Calculated properties

We ran transition-state theory on optB88-vdW//r²SCAN+rVV10 on H2 adsorbed on a full inhibitor layer of (diethylamino)trimethylsilane (bound by SiMe3(NEt2) + H* → SiC3H9* + C4H11N; 2.8 per nm²) on a-SiO2 slab with 4.1 surface OH per nm² (1.45 nm² cell) (remark: r2SCAN+rVV10 missed its lab check on layers' densities and losses; one patch of a glass that a learned potential made; the slab has a lower form) and found that its 150 °C rate constant for desorption as the intact molecule, as log10(k/s⁻¹) is 11.5, its 250 °C rate constant for desorption as the intact molecule, as log10(k/s⁻¹) is 11.5, its 350 °C rate constant for desorption as the intact molecule, as log10(k/s⁻¹) is 11.4 and its 450 °C rate constant for desorption as the intact molecule, as log10(k/s⁻¹) is 11.3.